compound & symmetry & method & atomic volume [Å3/atom] \\
\hline
Ga3WN5 & P2_1, no. 4 & DFT (r2SCAN) & 13 \\
SnWO5 & P4/nmm, no. 129 & r2SCAN+rVV10 & 14 \\
LaTiN2 & P4/nmm, no. 129 & DFT (r2SCAN) & 14 \\
Zn2Sc2O5 & P2_1/c, no. 14 & DFT (r2SCAN) & 12 \\